DD-r²SCAN run on monoclinic hafnium oxide, Ta atom occupying a Hf lattice site (Ta_{Hf}), lowest-energy configuration for each charge state (remark: the supercell may bias an open shell's anisotropy; not checked against measurements) finished: slope of the defect formation energy versus biaxial strain in the (001) plane (tensile positive) for charge state 0 = 47 meV/%, formation energy change per unit tensile strain under [100] uniaxial stress, defect charge 0 = 6 meV/%